{"formula": "Br6 Pb1 Pu1 Tl1", "sg": "P-31c, #163", "xc": "r2SCAN+U", "main component V_zz of the EFG tensor at Tl [×10²¹ V/m²]": 0.85, "Tl quadrupolar asymmetry parameter η_Q": 0.71, "main component V_zz of the EFG tensor at Pb [×10²¹ V/m²]": 2.78, "Pb quadrupolar asymmetry parameter η_Q": 0.14, "main component V_zz of the EFG tensor at Br [×10²¹ V/m²]": -12.1, "Br quadrupolar asymmetry parameter η_Q": 0.22}
{"formula": "Ge4 Ni15 Sc1", "sg": "P4/mmm, #123", "xc": "r²SCAN", "main component V_zz of the EFG tensor at Sc [×10²¹ V/m²]": 0.61, "Sc quadrupolar asymmetry parameter η_Q": 0.00, "Sc quadrupolar coupling magnitude [MHz]": 3.22, "highest pure quadrupole resonance frequency of scandium [MHz]": 0.691}
{"formula": "C4H8N2O2S", "sg": "P-1, #2", "xc": "r2SCAN+rVV10", "elastic tensor component C44 [GPa]": 4.3, "elastic tensor component C55 [GPa]": 4.1, "elastic tensor component C66 [GPa]": 11.9, "elastic tensor component C14 [GPa]": -1.9, "elastic tensor component C15 [GPa]": 1.5, "elastic tensor component C16 [GPa]": 4.8}
{"formula": "Co2 La1 Ru1", "sg": "R-3m, #166", "xc": "r²SCAN", "main component V_zz of the EFG tensor at La [×10²¹ V/m²]": -15.1, "La quadrupolar asymmetry parameter η_Q": 0.00, "La quadrupolar coupling magnitude [MHz]": 75.3, "highest pure quadrupole resonance frequency of lanthanum [MHz]": 16.1, "main component V_zz of the EFG tensor at Co [×10²¹ V/m²]": 7.32, "Co quadrupolar asymmetry parameter η_Q": 0.00}